Simulation summary

| compound | symmetry | system | theory | magnetization M [μ_B/atom] |
|---|---|---|---|---|
| KLaMn<sub>2</sub>O<sub>6</sub> | P4/mmm, no. 123 | FM ordering | GGA-PBE | 0.60 |